[DFT (LDA)] rhombohedral NbSTe (space group R3m, no. 160), atomically thin sheet, layer number N = 1: DOS within ~0.2 eV of EF = 0.909 states/eV per atom